Calculated properties

| Formula | Symmetry | System | Method | Result |
|---|---|---|---|---|
| orthorhombic Cs2Pb2Cl3IBr2 | Pmm2 | - | PBEsol | cell volume per atom 39.3 Å³/atom |
| InGaN2 | P3m1 | (11-20) surface, 6.7 Å film | PET-MAD-S 1.6+D3(BJ) (machine-learned potential) | surface energy per unit area 1.61 J m-2 |